DFT results

* TlAlCu₂Se₄ in I-4, No. 82: DFT-PBEsol Hill shear modulus 23.08 GPa, aggregate Young's modulus Y (VRH) 61.77 GPa, single-crystal elastic constant C11 82.80 GPa, single-crystal elastic constant C12 54.36 GPa, single-crystal elastic constant C13 54.14 GPa, single-crystal elastic constant C33 81.40 GPa
* Ta₂Hf₂CN₂ in Imm2, No. 44: PET-OMat-S (machine-learned potential) Hill shear modulus 145.6 GPa, aggregate Young's modulus Y (VRH) 364.0 GPa, Poisson's ratio (Hill) 0.250, aggregate compressional wave velocity V_P 5.576 km s⁻¹, S-wave velocity of the polycrystalline material 3.219 km s⁻¹, Debye temperature from elastic constants 454.7 K
* PtRb₂O₂ in Immm, No. 71: SevenNet-l3i5 (machine-learned potential) Hill shear modulus 18.64 GPa, aggregate Young's modulus Y (VRH) 49.19 GPa, Poisson's ratio (Hill) 0.320, aggregate compressional wave velocity V_P 3.234 km s⁻¹, S-wave velocity of the polycrystalline material 1.665 km s⁻¹, Debye temperature from elastic constants 205.7 K
* Zn₃Pt₃Mg₂ in Amm2, No. 38: PET-MAD-S 1.6 (machine-learned potential) Hill shear modulus 54.34 GPa, aggregate Young's modulus Y (VRH) 142.4 GPa, Poisson's ratio (Hill) 0.310, aggregate compressional wave velocity V_P 4.196 km s⁻¹, S-wave velocity of the polycrystalline material 2.201 km s⁻¹, Debye temperature from elastic constants 294.9 K